two-layer pseudowollastonite (CaSiO₃) in No. 15, Si-site B (B(Si)) (site 1 of 2), substituted fraction x = 1/6 / PBEsol / theoretical widest gap near the Fermi level 4.215 eV / theoretical gap between filled and empty levels 0.392 eV
PdSn₆Bi₂ in No. 157, Bi-site Pb (Pb(Bi)), substituted fraction x = 1/6 / PBEsol / substitution energy -0.05 eV